Simulation summary

isolated system of one neutral calcium atom and one neutral niobium atom, lowest state found, referenced to the free atoms by scalar-relativistic ωB97M-V (remark: not checked against measurements) → interaction energy at a separation of 1.2 Å 54.12 eV, interaction energy at a separation of 1.3 Å 35.68 eV, interaction energy at a separation of 1.4 Å 23.40 eV, interaction energy at a separation of 1.5 Å 15.19 eV, interaction energy at a separation of 1.6 Å 9.767 eV, interaction energy at a separation of 1.8 Å 3.872 eV
isolated system of one neutral manganese atom and one neutral molybdenum atom, lowest state found, referenced to the free atoms by scalar-relativistic r2SCAN (remark: not checked against measurements) → interaction energy at a separation of 0.25 Å 10694.4 eV, interaction energy at a separation of 0.3 Å 7007.6 eV, interaction energy at a separation of 0.35 Å 4671.9 eV, interaction energy at a separation of 0.4 Å 3254.1 eV, interaction energy at a separation of 0.45 Å 2332.9 eV, interaction energy at a separation of 0.5 Å 1706.0 eV
isolated system of one neutral neon atom and one neutral ruthenium atom, lowest state found, referenced to the free atoms by scalar-relativistic CCSD(T) (remark: not checked against measurements) → interaction energy at a separation of 0.6 Å 476.3 eV, interaction energy at a separation of 0.7 Å 272.9 eV, interaction energy at a separation of 0.8 Å 167.2 eV, interaction energy at a separation of 0.9 Å 106.8 eV, interaction energy at a separation of 1 Å 69.16 eV, interaction energy at a separation of 1.1 Å 44.79 eV
an isolated pair of neutral Cd and Au atoms, lowest electronic state found, relative to the separate atoms by scalar-relativistic LDA (remark: not checked against measurements) → interaction energy at a separation of 0.9 Å 479.2 eV, interaction energy at a separation of 1 Å 304.7 eV, interaction energy at a separation of 1.1 Å 196.8 eV, interaction energy at a separation of 1.2 Å 127.9 eV, interaction energy at a separation of 1.3 Å 83.51 eV, interaction energy at a separation of 1.4 Å 54.29 eV
isolated system of one neutral lutetium atom and one neutral gold atom, lowest state found, referenced to the free atoms by scalar-relativistic r2SCAN (remark: not checked against measurements) → interaction energy at a separation of 1.6 Å 16.69 eV, interaction energy at a separation of 1.8 Å 4.704 eV, interaction energy at a separation of 2 Å -0.516 eV, interaction energy at a separation of 2.2 Å -2.739 eV
an isolated pair of neutral S and Sr atoms, lowest electronic state found, relative to the separate atoms by scalar-relativistic Hartree-Fock (remark: not checked against measurements) → interaction energy at a separation of 0.5 Å 1199.3 eV, interaction energy at a separation of 0.6 Å 681.5 eV, interaction energy at a separation of 0.7 Å 426.0 eV, interaction energy at a separation of 0.8 Å 282.3 eV, interaction energy at a separation of 0.9 Å 190.5 eV, interaction energy at a separation of 1 Å 128.3 eV
an isolated pair of neutral As and Kr atoms, lowest electronic state found, relative to the separate atoms by scalar-relativistic r2SCAN (remark: not checked against measurements) → interaction energy at a separation of 3.5 Å 0.046 eV, interaction energy at a separation of 3.75 Å 0.012 eV
isolated system of one neutral magnesium atom and one neutral sulfur atom, lowest state found, referenced to the free atoms by scalar-relativistic PBE0 (remark: not checked against measurements) → interaction energy at a separation of 1.5 Å 5.653 eV, interaction energy at a separation of 1.6 Å 2.611 eV, interaction energy at a separation of 1.8 Å -0.769 eV, interaction energy at a separation of 2 Å -1.970 eV
isolated system of one neutral lanthanum atom and one neutral bismuth atom, lowest state found, referenced to the free atoms by scalar-relativistic CCSD(T) (remark: not checked against measurements) → interaction energy at a separation of 0.45 Å 6871.2 eV, interaction energy at a separation of 0.5 Å 5000.1 eV, interaction energy at a separation of 0.6 Å 2754.8 eV, interaction energy at a separation of 0.7 Å 1603.5 eV, interaction energy at a separation of 0.8 Å 986.8 eV, interaction energy at a separation of 0.9 Å 622.6 eV
an isolated pair of neutral C and In atoms, lowest electronic state found, relative to the separate atoms by scalar-relativistic LDA (remark: not checked against measurements) → interaction energy at a separation of 0.15 Å 9669.2 eV, interaction energy at a separation of 0.2 Å 5668.6 eV, interaction energy at a separation of 0.25 Å 3546.5 eV, interaction energy at a separation of 0.3 Å 2321.7 eV, interaction energy at a separation of 0.35 Å 1590.8 eV, interaction energy at a separation of 0.4 Å 1137.0 eV
isolated system of one neutral magnesium atom and one neutral phosphorus atom, lowest state found, referenced to the free atoms by scalar-relativistic ωB97M-V (remark: not checked against measurements) → interaction energy at a separation of 1.5 Å 8.819 eV, interaction energy at a separation of 1.6 Å 5.850 eV, interaction energy at a separation of 1.8 Å 2.055 eV, interaction energy at a separation of 2 Å 0.338 eV, interaction energy at a separation of 2.2 Å -0.251 eV
isolated system of one neutral arsenic atom and one neutral bismuth atom, lowest state found, referenced to the free atoms by scalar-relativistic Hartree-Fock (remark: not checked against measurements) → interaction energy at a separation of 0.35 Å 9439.2 eV, interaction energy at a separation of 0.4 Å 6532.0 eV, interaction energy at a separation of 0.45 Å 4619.3 eV, interaction energy at a separation of 0.5 Å 3295.0 eV, interaction energy at a separation of 0.6 Å 1769.6 eV, interaction energy at a separation of 0.7 Å 1030.2 eV
an isolated pair of neutral Mo and Te atoms, lowest electronic state found, relative to the separate atoms by scalar-relativistic CCSD(T) (remark: not checked against measurements) → interaction energy at a separation of 0.8 Å 622.1 eV, interaction energy at a separation of 0.9 Å 392.8 eV, interaction energy at a separation of 1 Å 258.1 eV, interaction energy at a separation of 1.1 Å 172.2 eV, interaction energy at a separation of 1.2 Å 115.2 eV, interaction energy at a separation of 1.3 Å 77.33 eV
an isolated pair of neutral Pd and Ir atoms, lowest electronic state found, relative to the separate atoms by scalar-relativistic MP2 (remark: not checked against measurements; lacks spin-orbit coupling, which matters here) → interaction energy at a separation of 1.8 Å 3.052 eV, interaction energy at a separation of 2 Å -0.518 eV, interaction energy at a separation of 2.2 Å -1.453 eV
isolated system of one neutral carbon atom and one neutral gallium atom, lowest state found, referenced to the free atoms by scalar-relativistic MP2 (remark: not checked against measurements) → interaction energy at a separation of 0.4 Å 763.9 eV, interaction energy at a separation of 0.45 Å 543.4 eV, interaction energy at a separation of 0.5 Å 388.8 eV, interaction energy at a separation of 0.6 Å 209.9 eV, interaction energy at a separation of 0.7 Å 121.3 eV, interaction energy at a separation of 0.8 Å 73.66 eV
isolated system of one neutral neon atom and one neutral zirconium atom, lowest state found, referenced to the free atoms by scalar-relativistic r2SCAN (remark: not checked against measurements) → interaction energy at a separation of 0.5 Å 830.0 eV, interaction energy at a separation of 0.6 Å 472.5 eV, interaction energy at a separation of 0.7 Å 270.9 eV
isolated system of one neutral beryllium atom and one neutral iron atom, lowest state found, referenced to the free atoms by scalar-relativistic PBE0 (remark: not checked against measurements) → interaction energy at a separation of 0.1 Å 7557.3 eV, interaction energy at a separation of 0.125 Å 5293.7 eV, interaction energy at a separation of 0.15 Å 3886.7 eV, interaction energy at a separation of 0.2 Å 2261.1 eV, interaction energy at a separation of 0.25 Å 1398.4 eV, interaction energy at a separation of 0.3 Å 908.6 eV
isolated system of one neutral nitrogen atom and one neutral strontium atom, lowest state found, referenced to the free atoms by scalar-relativistic MP2 (remark: not checked against measurements) → interaction energy at a separation of 1.1 Å 25.17 eV, interaction energy at a separation of 1.2 Å 14.93 eV, interaction energy at a separation of 1.3 Å 8.781 eV, interaction energy at a separation of 1.4 Å 4.991 eV, interaction energy at a separation of 1.5 Å 2.572 eV, interaction energy at a separation of 1.6 Å 0.989 eV
an isolated pair of neutral Ti atoms, lowest electronic state found, relative to the separate atoms by scalar-relativistic CCSD(T) (remark: not checked against measurements) → interaction energy at a separation of 0.25 Å 5776.7 eV, interaction energy at a separation of 0.3 Å 3769.0 eV, interaction energy at a separation of 0.35 Å 2534.4 eV, interaction energy at a separation of 0.4 Å 1761.8 eV, interaction energy at a separation of 0.45 Å 1269.6 eV, interaction energy at a separation of 0.5 Å 944.8 eV
isolated system of one neutral helium atom and one neutral titanium atom, lowest state found, referenced to the free atoms by scalar-relativistic LDA (remark: not checked against measurements) → interaction energy at a separation of 0.25 Å 714.0 eV, interaction energy at a separation of 0.3 Å 483.2 eV, interaction energy at a separation of 0.35 Å 335.0 eV, interaction energy at a separation of 0.4 Å 237.6 eV, interaction energy at a separation of 0.45 Å 172.5 eV, interaction energy at a separation of 0.5 Å 128.1 eV
isolated system of one neutral carbon atom and one neutral germanium atom, lowest state found, referenced to the free atoms by scalar-relativistic r2SCAN (remark: not checked against measurements) → interaction energy at a separation of 0.4 Å 785.5 eV, interaction energy at a separation of 0.45 Å 555.3 eV, interaction energy at a separation of 0.5 Å 398.7 eV, interaction energy at a separation of 0.6 Å 217.2 eV, interaction energy at a separation of 0.7 Å 126.2 eV, interaction energy at a separation of 0.8 Å 76.40 eV
an isolated pair of neutral Zr and Ag atoms, lowest electronic state found, relative to the separate atoms by scalar-relativistic ωB97M-V (remark: not checked against measurements) → interaction energy at a separation of 0.7 Å 930.1 eV, interaction energy at a separation of 0.8 Å 551.6 eV, interaction energy at a separation of 0.9 Å 329.5 eV, interaction energy at a separation of 1 Å 202.3 eV, interaction energy at a separation of 1.1 Å 127.4 eV, interaction energy at a separation of 1.2 Å 81.81 eV
isolated system of one neutral chromium atom and one neutral platinum atom, lowest state found, referenced to the free atoms by scalar-relativistic r2SCAN (remark: not checked against measurements; lacks spin-orbit coupling, which matters here) → interaction energy at a separation of 1.6 Å 4.820 eV, interaction energy at a separation of 1.8 Å -0.489 eV, interaction energy at a separation of 2 Å -2.329 eV
isolated system of one neutral silver atom and one neutral lead atom, lowest state found, referenced to the free atoms by scalar-relativistic LDA (remark: not checked against measurements; lacks spin-orbit coupling, which matters here) → interaction energy at a separation of 1.2 Å 136.4 eV, interaction energy at a separation of 1.3 Å 88.07 eV, interaction energy at a separation of 1.4 Å 56.36 eV, interaction energy at a separation of 1.5 Å 35.83 eV, interaction energy at a separation of 1.6 Å 22.27 eV, interaction energy at a separation of 1.8 Å 7.488 eV
an isolated pair of neutral Ti and Cd atoms, lowest electronic state found, relative to the separate atoms by scalar-relativistic LDA (remark: not checked against measurements) → interaction energy at a separation of 2.2 Å 0.134 eV, interaction energy at a separation of 2.4 Å -0.541 eV, interaction energy at a separation of 2.6 Å -0.780 eV
isolated system of one neutral neon atom and one neutral rubidium atom, lowest state found, referenced to the free atoms by scalar-relativistic Hartree-Fock (remark: not checked against measurements) → interaction energy at a separation of 3 Å 0.121 eV
an isolated pair of neutral Mn and Os atoms, lowest electronic state found, relative to the separate atoms by scalar-relativistic CCSD(T) (remark: not checked against measurements; lacks spin-orbit coupling, which matters here; less sure, as one determinant describes the pair poorly) → interaction energy at a separation of 1.5 Å 8.065 eV, interaction energy at a separation of 1.6 Å 4.288 eV
isolated system of one neutral phosphorus atom and one neutral arsenic atom, lowest state found, referenced to the free atoms by scalar-relativistic ωB97M-V (remark: not checked against measurements) → interaction energy at a separation of 0.2 Å 9355.9 eV, interaction energy at a separation of 0.25 Å 5828.5 eV, interaction energy at a separation of 0.3 Å 3774.6 eV, interaction energy at a separation of 0.35 Å 2553.4 eV, interaction energy at a separation of 0.4 Å 1802.8 eV, interaction energy at a separation of 0.45 Å 1322.2 eV
isolated system of one neutral lithium atom and one neutral mercury atom, lowest state found, referenced to the free atoms by scalar-relativistic MP2 (remark: not checked against measurements) → interaction energy at a separation of 0.3 Å 1582.4 eV, interaction energy at a separation of 0.35 Å 1089.1 eV, interaction energy at a separation of 0.4 Å 768.1 eV, interaction energy at a separation of 0.45 Å 554.1 eV, interaction energy at a separation of 0.5 Å 409.0 eV, interaction energy at a separation of 0.6 Å 237.2 eV
isolated system of one neutral chlorine atom and one neutral vanadium atom, lowest state found, referenced to the free atoms by scalar-relativistic MP2 (remark: not checked against measurements) → interaction energy at a separation of 1.2 Å 28.36 eV, interaction energy at a separation of 1.3 Å 17.25 eV, interaction energy at a separation of 1.4 Å 9.932 eV
isolated system of one neutral rubidium atom and one neutral thallium atom, lowest state found, referenced to the free atoms by scalar-relativistic r2SCAN (remark: not checked against measurements) → interaction energy at a separation of 0.8 Å 687.4 eV, interaction energy at a separation of 0.9 Å 425.3 eV, interaction energy at a separation of 1 Å 269.2 eV
an isolated pair of neutral V and Zn atoms, lowest electronic state found, relative to the separate atoms by scalar-relativistic MP2 (remark: not checked against measurements; less sure, as one determinant describes the pair poorly) → interaction energy at a separation of 1.4 Å 16.24 eV